Relaxed structures from a DFT study of W(NtBu)2(NMe2)2 adsorbed on Ge(100)-(2×1), with one H on each dimer atom

They can include metastable forms and reference structures, such as a clean host or a free molecule. Learned potentials proposed many of the starting structures, and made any amorphous part.

A slab (C12Ge112H78N4W), relaxed in r2SCAN+rVV10 with the first 64 atoms held:
207
Lattice="15.9997 0 0 0 15.9997 0 0 0 35" pbc="T T F"
H 0.803 2 5
H 3.196 2 5
H 4.803 2 5
H 7.196 2 5
H 8.803 2 5
H 11.196 2 5
H 12.803 2 5
H 15.196 2 5
H 0.8 6 5.007
H 3.2 6 5.007
H 4.8 6 5.007
H 7.2 6 5.007
H 8.8 6 5.007
H 11.2 6 5.007
H 12.8 6 5.007
H 15.2 6 5.007
H 0.803 10 5
H 3.196 10 5
H 4.803 10 5
H 7.196 10 5
H 8.803 10 5
H 11.196 10 5
H 12.803 10 5
H 15.196 10 5
H 0.8 14 5.007
H 3.2 14 5.007
H 4.8 14 5.007
H 7.2 14 5.007
H 8.8 14 5.007
H 11.2 14 5.007
H 12.8 14 5.007
H 15.2 14 5.007
Ge 2 2 5.937
Ge 6 2 5.937
Ge 10 2 5.937
Ge 14 2 5.937
Ge 2 6 5.937
Ge 6 6 5.937
Ge 10 6 5.937
Ge 14 6 5.937
Ge 2 10 5.937
Ge 6 10 5.937
Ge 10 10 5.937
Ge 14 10 5.937
Ge 2 14 5.937
Ge 6 14 5.937
Ge 10 14 5.937
Ge 14 14 5.937
Ge 2 0 7.352
Ge 6 0 7.352
Ge 10 0 7.352
Ge 14 0 7.352
Ge 2 4 7.352
Ge 6 4 7.352
Ge 10 4 7.352
Ge 14 4 7.352
Ge 2 8 7.352
Ge 6 8 7.352
Ge 10 8 7.352
Ge 14 8 7.352
Ge 2 12 7.352
Ge 6 12 7.352
Ge 10 12 7.352
Ge 14 12 7.352
Ge 0 0.032 8.758
Ge 4.001 0.031 8.76
Ge 8 0.033 8.762
Ge 12 0.031 8.76
Ge 0 3.97 8.758
Ge 4.001 3.969 8.76
Ge 8 3.967 8.762
Ge 11.999 3.969 8.76
Ge 0 8.03 8.757
Ge 4.001 8.032 8.76
Ge 8 8.03 8.761
Ge 11.999 8.031 8.76
Ge 0.001 11.963 8.754
Ge 4.001 11.968 8.76
Ge 8 11.97 8.762
Ge 11.999 11.967 8.76
Ge 0 6 10.084
Ge 4.001 6 10.086
Ge 8 5.998 10.09
Ge 11.999 6 10.087
Ge 0.002 13.994 10.073
Ge 4.004 13.999 10.086
Ge 8 14.002 10.091
Ge 11.998 13.998 10.086
Ge 0 2.002 10.252
Ge 4.002 2 10.257
Ge 8.001 2 10.265
Ge 11.998 2 10.257
Ge 0.001 9.997 10.253
Ge 4.003 10 10.259
Ge 8 10 10.258
Ge 11.998 9.999 10.259
Ge 1.999 6.001 11.447
Ge 14 6 11.447
Ge 1.997 13.993 11.438
Ge 14.006 13.991 11.435
Ge 5.999 5.998 11.452
Ge 10.001 5.997 11.454
Ge 6.001 14.003 11.456
Ge 10 14.002 11.456
Ge 1.999 2.002 11.713
Ge 5.997 2 11.726
Ge 10.004 1.998 11.727
Ge 14.001 2.002 11.713
Ge 1.999 9.998 11.715
Ge 6.004 10.002 11.724
Ge 9.996 10 11.723
Ge 14.002 9.996 11.714
Ge 1.999 4.119 13.005
Ge 5.996 4.117 13.015
Ge 10.003 4.116 13.017
Ge 14 4.118 13.006
Ge 1.999 7.883 13.006
Ge 6.003 7.882 13.011
Ge 9.997 7.881 13.012
Ge 14.001 7.882 13.007
Ge 1.999 12.116 13.002
Ge 6.004 12.121 13.016
Ge 9.997 12.119 13.014
Ge 14.005 12.113 12.999
Ge 1.995 15.878 12.987
Ge 5.999 15.884 13.021
Ge 10.006 15.881 13.022
Ge 14.01 15.876 12.983
Ge 7.999 4.742 14.272
Ge 0 4.752 14.267
Ge 3.993 4.762 14.269
Ge 12.006 4.761 14.272
Ge 0 7.247 14.268
Ge 8 7.241 14.276
Ge 4 7.254 14.267
Ge 12 7.253 14.269
Ge 12.007 12.743 14.261
Ge 0.001 12.752 14.264
Ge 3.996 12.751 14.266
Ge 8.001 12.764 14.284
Ge 0.001 15.247 14.257
Ge 3.982 15.243 14.257
Ge 12.026 15.233 14.252
Ge 8.001 15.262 14.288
H 10.187 1.502 15.655
H 5.839 1.651 15.722
H 0.001 4.216 15.709
H 3.967 4.248 15.717
H 8 4.19 15.706
H 12.032 4.247 15.72
H 0 7.783 15.711
H 3.998 7.786 15.711
H 8 7.784 15.716
H 12.002 7.785 15.713
H 0 12.218 15.707
H 3.991 12.221 15.711
H 8.002 12.224 15.726
H 12.013 12.217 15.707
H -0.001 15.789 15.697
H 3.92 15.775 15.695
H 8 15.826 15.721
H 12.103 15.753 15.692
C 10.347 1.969 16.64
H 9.995 2.998 16.589
C 5.715 2.107 16.719
H 6.086 3.13 16.673
H 11.431 1.977 16.822
H 4.637 2.133 16.93
H 10.069 15.283 17.039
H 9.371 5.591 17.062
H 5.936 15.407 17.082
H 6.846 5.7 17.307
N 9.657 1.252 17.691
N 6.415 1.36 17.741
C 10.204 15.929 17.919
C 5.831 0.052 17.967
C 9.47 5.69 18.145
H 11.283 15.984 18.121
H 4.756 0.141 18.181
C 6.97 5.808 18.387
H 9.574 6.751 18.385
N 8.146 3.704 18.499
H 10.377 5.169 18.456
W 8.073 1.941 18.621
H 7.019 6.874 18.623
H 9.712 15.456 18.768
H 6.316 15.558 18.809
C 8.245 5.093 18.852
H 6.096 5.378 18.879
N 8.067 1.217 20.232
C 8.404 5.24 20.368
H 9.313 4.735 20.698
H 8.465 6.294 20.651
H 7.553 4.787 20.88
H 7.614 14.85 21.349
H 9.336 15.233 21.495
H 5.881 0.683 21.648
C 8.031 0.958 21.643
C 8.341 15.473 21.872
H 10.068 1.622 21.96
H 6.4 2.337 21.999
C 6.628 1.284 22.169
H 8.849 2.88 22.212
C 9.073 1.823 22.36
H 8.305 15.231 22.936
H 6.559 1.077 23.239
H 9.077 1.611 23.431

A slab (C12Ge112H78N4W), relaxed in r2SCAN+rVV10 with the first 64 atoms held:
207
Lattice="15.9997 0 0 0 15.9997 0 0 0 35" pbc="T T F"
H 0.803 2 5
H 3.196 2 5
H 4.803 2 5
H 7.196 2 5
H 8.803 2 5
H 11.196 2 5
H 12.803 2 5
H 15.196 2 5
H 0.8 6 5.007
H 3.2 6 5.007
H 4.8 6 5.007
H 7.2 6 5.007
H 8.8 6 5.007
H 11.2 6 5.007
H 12.8 6 5.007
H 15.2 6 5.007
H 0.803 10 5
H 3.196 10 5
H 4.803 10 5
H 7.196 10 5
H 8.803 10 5
H 11.196 10 5
H 12.803 10 5
H 15.196 10 5
H 0.8 14 5.007
H 3.2 14 5.007
H 4.8 14 5.007
H 7.2 14 5.007
H 8.8 14 5.007
H 11.2 14 5.007
H 12.8 14 5.007
H 15.2 14 5.007
Ge 2 2 5.937
Ge 6 2 5.937
Ge 10 2 5.937
Ge 14 2 5.937
Ge 2 6 5.937
Ge 6 6 5.937
Ge 10 6 5.937
Ge 14 6 5.937
Ge 2 10 5.937
Ge 6 10 5.937
Ge 10 10 5.937
Ge 14 10 5.937
Ge 2 14 5.937
Ge 6 14 5.937
Ge 10 14 5.937
Ge 14 14 5.937
Ge 2 0 7.352
Ge 6 0 7.352
Ge 10 0 7.352
Ge 14 0 7.352
Ge 2 4 7.352
Ge 6 4 7.352
Ge 10 4 7.352
Ge 14 4 7.352
Ge 2 8 7.352
Ge 6 8 7.352
Ge 10 8 7.352
Ge 14 8 7.352
Ge 2 12 7.352
Ge 6 12 7.352
Ge 10 12 7.352
Ge 14 12 7.352
Ge 0.001 0.03 8.759
Ge 4 0.029 8.758
Ge 8 0.031 8.758
Ge 12.001 0.03 8.759
Ge 0.002 3.969 8.757
Ge 3.998 3.968 8.757
Ge 8.001 3.972 8.759
Ge 11.999 3.971 8.76
Ge 0 8.033 8.761
Ge 4 8.033 8.76
Ge 8.001 8.034 8.762
Ge 11.999 8.035 8.762
Ge 0.001 11.966 8.759
Ge 3.999 11.967 8.759
Ge 8.001 11.968 8.762
Ge 11.998 11.968 8.763
Ge 0.002 6 10.084
Ge 3.997 5.999 10.082
Ge 8.003 6.003 10.089
Ge 11.998 6.003 10.088
Ge 0.002 13.996 10.083
Ge 4.001 13.997 10.085
Ge 8.001 14 10.087
Ge 11.999 13.999 10.09
Ge 3.995 2 10.25
Ge 0.004 2.001 10.25
Ge 7.999 2.002 10.251
Ge 12.002 2 10.252
Ge -0.001 10.001 10.261
Ge 4.003 10.001 10.261
Ge 8.004 10.002 10.266
Ge 11.995 10.002 10.267
Ge 1.999 6.001 11.45
Ge 5.996 5.996 11.442
Ge 14.002 5.998 11.445
Ge 2.001 14 11.448
Ge 6 13.992 11.449
Ge 14.004 13.992 11.447
Ge 10.001 6.01 11.458
Ge 9.998 14.005 11.454
Ge 1.999 2 11.717
Ge 5.993 2 11.704
Ge 10.001 2.002 11.709
Ge 14.006 2.002 11.707
Ge 2.001 10 11.721
Ge 6.004 10.003 11.727
Ge 9.999 10.005 11.742
Ge 13.998 10.003 11.726
Ge 1.999 4.117 13.007
Ge 5.993 4.11 12.997
Ge 10.001 4.113 13
Ge 14.004 4.114 13.002
Ge 1.999 7.882 13.012
Ge 5.996 7.875 13.001
Ge 9.999 7.882 13.038
Ge 14.002 7.879 13.004
Ge 2.001 12.119 13.008
Ge 6.008 12.121 13.026
Ge 9.997 12.134 13.026
Ge 13.996 12.12 13.022
Ge 1.998 15.882 13.009
Ge 5.992 15.885 12.989
Ge 10 15.895 13.007
Ge 14.01 15.885 12.988
Ge 4 4.748 14.266
Ge 7.995 4.729 14.255
Ge 12.002 4.738 14.262
Ge -0.001 4.751 14.269
Ge 4.001 7.243 14.268
Ge 7.983 7.217 14.265
Ge 12.015 7.231 14.274
Ge 15.997 7.247 14.271
Ge 0.004 12.752 14.273
Ge 3.999 12.756 14.273
Ge 8.002 12.78 14.296
Ge 11.998 12.781 14.279
Ge 15.997 15.248 14.269
Ge 4.002 15.252 14.265
Ge 7.987 15.276 14.258
Ge 12.015 15.276 14.252
H 9.376 10.038 15.476
H 4.004 4.21 15.708
H 7.993 4.194 15.698
H 12.004 4.2 15.704
H 15.997 4.213 15.71
H 7.936 7.709 15.718
H 12.063 7.738 15.724
H 4.008 7.779 15.711
H 15.991 7.784 15.714
H 0.02 12.214 15.714
H 3.994 12.226 15.718
H 11.984 12.269 15.729
H 4.009 15.793 15.706
H 7.956 15.843 15.688
H 15.989 15.789 15.71
H 12.057 15.852 15.676
H 8.021 12.275 15.751
H 10.97 10.2 16.25
C 9.956 9.831 16.392
H 9.993 8.738 16.506
H 9.885 14.561 16.525
H 13.581 10.644 16.586
H 7.357 10.103 16.92
H 13.793 13.088 17.202
H 11.393 14.092 17.331
N 9.341 10.444 17.547
C 10.383 14.459 17.502
C 13.828 10.372 17.615
H 14.909 10.231 17.683
H 13.336 9.427 17.85
C 8.009 9.921 17.787
H 10.443 15.467 17.938
H 8.039 8.835 17.955
H 7.72 14.282 17.951
C 14.039 12.8 18.227
H 15.125 12.718 18.309
N 9.66 13.564 18.377
N 11.945 11.627 18.452
C 13.367 11.468 18.586
H 7.561 10.392 18.661
W 10.208 11.72 18.763
C 8.391 14.119 18.807
H 13.695 13.589 18.899
H 8.54 15.09 19.3
H 7.897 13.447 19.507
C 13.725 11.077 20.021
H 14.805 10.95 20.129
H 13.232 10.143 20.292
N 9.627 11.349 20.39
H 13.393 11.853 20.714
H 8.476 9.124 21.299
H 7.374 10.494 21.511
H 10.967 9.431 21.709
C 9.469 10.993 21.77
C 8.285 10.024 21.886
H 11.586 11.008 22.22
H 8.273 12.749 22.206
C 10.741 10.323 22.296
H 10.008 12.97 22.474
C 9.18 12.266 22.574
H 8.124 9.735 22.927
H 10.619 10.032 23.342
H 9.044 12.031 23.632

A slab (C12Ge112H78N4W), relaxed in r2SCAN+rVV10 with the first 64 atoms held:
207
Lattice="15.9997 0 0 0 15.9997 0 0 0 35" pbc="T T F"
H 0.803 2 5
H 3.196 2 5
H 4.803 2 5
H 7.196 2 5
H 8.803 2 5
H 11.196 2 5
H 12.803 2 5
H 15.196 2 5
H 0.8 6 5.007
H 3.2 6 5.007
H 4.8 6 5.007
H 7.2 6 5.007
H 8.8 6 5.007
H 11.2 6 5.007
H 12.8 6 5.007
H 15.2 6 5.007
H 0.803 10 5
H 3.196 10 5
H 4.803 10 5
H 7.196 10 5
H 8.803 10 5
H 11.196 10 5
H 12.803 10 5
H 15.196 10 5
H 0.8 14 5.007
H 3.2 14 5.007
H 4.8 14 5.007
H 7.2 14 5.007
H 8.8 14 5.007
H 11.2 14 5.007
H 12.8 14 5.007
H 15.2 14 5.007
Ge 2 2 5.937
Ge 6 2 5.937
Ge 10 2 5.937
Ge 14 2 5.937
Ge 2 6 5.937
Ge 6 6 5.937
Ge 10 6 5.937
Ge 14 6 5.937
Ge 2 10 5.937
Ge 6 10 5.937
Ge 10 10 5.937
Ge 14 10 5.937
Ge 2 14 5.937
Ge 6 14 5.937
Ge 10 14 5.937
Ge 14 14 5.937
Ge 2 0 7.352
Ge 6 0 7.352
Ge 10 0 7.352
Ge 14 0 7.352
Ge 2 4 7.352
Ge 6 4 7.352
Ge 10 4 7.352
Ge 14 4 7.352
Ge 2 8 7.352
Ge 6 8 7.352
Ge 10 8 7.352
Ge 14 8 7.352
Ge 2 12 7.352
Ge 6 12 7.352
Ge 10 12 7.352
Ge 14 12 7.352
Ge 0 0.029 8.759
Ge 4 0.031 8.758
Ge 8 0.028 8.758
Ge 11.999 0.03 8.758
Ge 0.001 3.971 8.76
Ge 3.999 3.971 8.759
Ge 8.002 3.968 8.756
Ge 11.999 3.969 8.757
Ge 0.001 8.034 8.763
Ge 3.999 8.034 8.762
Ge 8 8.033 8.76
Ge 12 8.033 8.761
Ge 0.002 11.968 8.763
Ge 3.999 11.968 8.762
Ge 8.001 11.966 8.759
Ge 11.999 11.966 8.758
Ge 0.002 6.003 10.088
Ge 3.998 6.002 10.088
Ge 8.004 5.999 10.081
Ge 11.999 6 10.084
Ge 0.001 13.999 10.09
Ge 3.999 14 10.087
Ge 7.999 13.996 10.086
Ge 11.997 13.996 10.083
Ge 8.005 1.999 10.25
Ge 4.001 2.001 10.251
Ge 11.996 2.001 10.25
Ge 15.998 2 10.252
Ge 0.005 10.002 10.267
Ge 3.996 10.001 10.266
Ge 7.997 10.001 10.261
Ge 12.001 10 10.261
Ge 6.005 5.994 11.441
Ge 10.001 6 11.449
Ge 13.998 5.998 11.446
Ge 6 13.992 11.449
Ge 9.999 14 11.448
Ge 13.995 13.992 11.446
Ge 2 6.008 11.458
Ge 2.002 14.005 11.454
Ge 1.999 2.001 11.709
Ge 6.007 1.998 11.704
Ge 10.001 1.999 11.717
Ge 13.993 2.001 11.707
Ge 2.002 10.004 11.743
Ge 5.996 10.003 11.727
Ge 9.999 9.999 11.722
Ge 14.002 10.003 11.726
Ge 1.999 4.112 12.999
Ge 6.008 4.108 12.995
Ge 10.002 4.117 13.007
Ge 13.996 4.113 13.002
Ge 2.003 7.881 13.038
Ge 6.005 7.874 12.999
Ge 10.001 7.881 13.012
Ge 13.999 7.879 13.005
Ge 2.003 12.134 13.027
Ge 5.992 12.121 13.026
Ge 9.999 12.119 13.008
Ge 14.003 12.12 13.021
Ge 2 15.894 13.008
Ge 6.008 15.885 12.99
Ge 10.001 15.882 13.009
Ge 13.989 15.884 12.987
Ge -0.002 4.737 14.262
Ge 4.006 4.726 14.252
Ge 8.001 4.747 14.266
Ge 12.001 4.75 14.269
Ge 4.019 7.213 14.263
Ge 8 7.243 14.268
Ge 12.002 7.246 14.272
Ge 15.987 7.23 14.275
Ge 0.001 12.78 14.278
Ge 3.998 12.779 14.296
Ge 8.001 12.756 14.273
Ge 11.996 12.752 14.273
Ge 12.003 15.248 14.269
Ge 4.012 15.275 14.259
Ge 7.998 15.251 14.266
Ge 15.984 15.275 14.252
H 2.674 10.031 15.46
H 4.008 4.192 15.696
H 7.996 4.209 15.707
H 12.002 4.212 15.71
H 15.997 4.199 15.704
H 4.069 7.701 15.717
H 15.94 7.737 15.724
H 7.992 7.778 15.711
H 12.007 7.782 15.714
H 8.005 12.225 15.718
H 11.981 12.213 15.714
H 0.014 12.267 15.728
H 4.041 15.841 15.69
H 7.991 15.792 15.707
H 12.011 15.788 15.71
H 15.942 15.851 15.677
H 3.98 12.274 15.751
H 1.074 10.208 16.218
C 2.082 9.827 16.368
H 2.03 8.734 16.477
H 14.464 10.607 16.538
H 2.086 14.536 16.515
H 4.678 10.087 16.91
H 14.188 13.023 17.239
H 0.588 14.064 17.337
N 2.692 10.427 17.532
C 1.598 14.433 17.498
H 13.145 10.124 17.618
C 14.223 10.295 17.557
H 14.738 9.354 17.76
C 4.022 9.9 17.774
H 3.99 8.812 17.932
H 4.266 14.263 17.919
H 1.541 15.441 17.933
H 12.866 12.58 18.332
C 13.95 12.693 18.253
N 0.073 11.568 18.44
N 2.332 13.54 18.366
C 14.655 11.367 18.566
H 4.468 10.363 18.653
W 1.809 11.689 18.751
C 3.604 14.1 18.782
H 14.273 13.466 18.953
H 3.457 15.071 19.274
H 4.107 13.431 19.479
C 14.306 10.916 19.986
H 13.231 10.75 20.084
H 14.828 9.989 20.226
N 2.4 11.323 20.377
H 14.61 11.677 20.706
H 3.506 9.081 21.296
H 4.642 10.425 21.49
H 1.028 9.448 21.73
C 2.561 10.976 21.759
C 3.722 9.981 21.874
H 0.448 11.045 22.223
H 3.803 12.707 22.168
C 1.278 10.342 22.303
H 2.076 12.974 22.445
C 2.887 12.251 22.547
H 3.882 9.695 22.916
H 1.4 10.063 23.352
H 3.024 12.024 23.606

A slab (C12Ge112H78N4W), relaxed in r2SCAN+rVV10 with the first 64 atoms held:
207
Lattice="15.9997 0 0 0 15.9997 0 0 0 35" pbc="T T F"
H 0.803 2 5
H 3.196 2 5
H 4.803 2 5
H 7.196 2 5
H 8.803 2 5
H 11.196 2 5
H 12.803 2 5
H 15.196 2 5
H 0.8 6 5.007
H 3.2 6 5.007
H 4.8 6 5.007
H 7.2 6 5.007
H 8.8 6 5.007
H 11.2 6 5.007
H 12.8 6 5.007
H 15.2 6 5.007
H 0.803 10 5
H 3.196 10 5
H 4.803 10 5
H 7.196 10 5
H 8.803 10 5
H 11.196 10 5
H 12.803 10 5
H 15.196 10 5
H 0.8 14 5.007
H 3.2 14 5.007
H 4.8 14 5.007
H 7.2 14 5.007
H 8.8 14 5.007
H 11.2 14 5.007
H 12.8 14 5.007
H 15.2 14 5.007
Ge 2 2 5.937
Ge 6 2 5.937
Ge 10 2 5.937
Ge 14 2 5.937
Ge 2 6 5.937
Ge 6 6 5.937
Ge 10 6 5.937
Ge 14 6 5.937
Ge 2 10 5.937
Ge 6 10 5.937
Ge 10 10 5.937
Ge 14 10 5.937
Ge 2 14 5.937
Ge 6 14 5.937
Ge 10 14 5.937
Ge 14 14 5.937
Ge 2 0 7.352
Ge 6 0 7.352
Ge 10 0 7.352
Ge 14 0 7.352
Ge 2 4 7.352
Ge 6 4 7.352
Ge 10 4 7.352
Ge 14 4 7.352
Ge 2 8 7.352
Ge 6 8 7.352
Ge 10 8 7.352
Ge 14 8 7.352
Ge 2 12 7.352
Ge 6 12 7.352
Ge 10 12 7.352
Ge 14 12 7.352
Ge -0.001 0.03 8.76
Ge 4.002 0.03 8.756
Ge 7.999 0.033 8.758
Ge 12.001 0.031 8.761
Ge -0.001 3.97 8.76
Ge 4 3.964 8.753
Ge 8.001 3.97 8.759
Ge 12 3.974 8.763
Ge 4 8.033 8.756
Ge 8 8.031 8.76
Ge 12.001 8.033 8.764
Ge 15.998 8.032 8.762
Ge -0.001 11.967 8.762
Ge 3.999 11.969 8.757
Ge 8.001 11.967 8.76
Ge 12.001 11.966 8.764
Ge 3.999 5.996 10.071
Ge 8.003 6 10.086
Ge 12 6.005 10.096
Ge 15.994 6.001 10.089
Ge 4.003 14 10.083
Ge 7.999 14.001 10.083
Ge 12.003 13.998 10.089
Ge 15.997 13.998 10.088
Ge 4.005 1.998 10.25
Ge 0 2 10.253
Ge 7.999 2.001 10.254
Ge 11.997 2.002 10.255
Ge 3.997 10.002 10.253
Ge 8.003 9.999 10.259
Ge 12.005 9.998 10.269
Ge 15.994 9.999 10.264
Ge 2.004 5.999 11.434
Ge 5.994 5.99 11.433
Ge 2.003 14.003 11.443
Ge 6.001 13.998 11.449
Ge 9.998 14.004 11.444
Ge 9.998 6.008 11.46
Ge 14 6.006 11.465
Ge 14 13.993 11.46
Ge 2.006 1.999 11.705
Ge 6.001 1.999 11.716
Ge 9.995 2.005 11.717
Ge 13.999 2.002 11.713
Ge 1.998 9.999 11.718
Ge 5.996 10.002 11.71
Ge 10.002 9.996 11.728
Ge 14.002 9.996 11.745
Ge 2.007 4.114 12.986
Ge 5.998 4.117 13.005
Ge 9.995 4.12 13.011
Ge 13.998 4.111 13.01
Ge 2.001 7.875 12.998
Ge 5.987 7.877 12.975
Ge 10.001 7.884 13.035
Ge 14.001 7.877 13.045
Ge 2.005 12.122 13
Ge 6.001 12.116 13.009
Ge 9.999 12.122 13.001
Ge 14.001 12.118 13.038
Ge 2.007 15.888 12.999
Ge 6.001 15.881 13.007
Ge 9.996 15.888 13.004
Ge 13.999 15.889 13.003
Ge 0.013 4.728 14.254
Ge 11.997 4.738 14.275
Ge 3.997 4.751 14.26
Ge 7.993 4.759 14.27
Ge 0.021 7.222 14.276
Ge 4.001 7.246 14.256
Ge 11.999 7.231 14.303
Ge 7.968 7.254 14.251
Ge 0.018 12.78 14.267
Ge 4 12.754 14.267
Ge 8.002 12.751 14.268
Ge 11.986 12.773 14.269
Ge 4.001 15.249 14.266
Ge 8 15.247 14.269
Ge 0.005 15.27 14.26
Ge 11.997 15.264 14.264
H 0.044 4.162 15.682
H 3.991 4.214 15.702
H 7.99 4.231 15.716
H 11.989 4.189 15.713
H 0.084 7.735 15.722
H 4.009 7.786 15.697
H 7.875 7.8 15.682
H 3.994 12.218 15.71
H 8.008 12.212 15.711
H 0.071 12.278 15.72
H 11.935 12.262 15.716
H 0.009 15.802 15.704
H 3.998 15.786 15.709
H 8 15.783 15.711
H 11.996 15.798 15.707
H 12.007 7.725 15.759
H 14.754 10.447 15.927
H 13.004 10.182 16.09
H 10.001 9.096 16.264
H 14.128 8.847 16.373
C 13.983 9.921 16.496
H 9.962 6.618 16.584
H 13.819 5.707 17.034
C 9.904 9.195 17.357
H 8.832 9.28 17.583
H 14.543 12.371 17.641
C 9.86 6.807 17.666
H 10.395 10.12 17.659
H 15.255 4.963 17.765
H 12.811 12.049 17.839
C 14.509 5.752 17.882
H 15.016 6.718 17.858
H 8.783 6.826 17.886
N 10.492 8.056 18.035
C 14.055 10.279 17.985
H 0.219 10.463 18.039
H 10.313 5.976 18.202
C 13.808 11.778 18.191
H 12.32 4.178 18.37
H 15.615 8.834 18.399
C 15.429 9.899 18.544
N 13.022 9.548 18.661
H 13.731 3.415 19.122
C 13.017 4.237 19.208
C 13.744 5.587 19.198
N 12.768 6.632 19.326
W 12.018 8.229 19.266
H 13.88 12.03 19.25
H 15.475 10.114 19.613
H 12.455 4.116 20.136
H 15.463 4.876 20.322
C 14.716 5.671 20.38
H 15.227 6.636 20.377
H 11.803 10.774 20.879
N 11.46 8.717 21.084
H 14.173 5.574 21.322
C 11.443 10.064 21.62
H 11.084 6.732 21.655
H 10.427 10.357 21.919
C 11.025 7.739 22.065
H 9.989 7.927 22.376
H 12.081 10.135 22.513
H 11.655 7.785 22.964
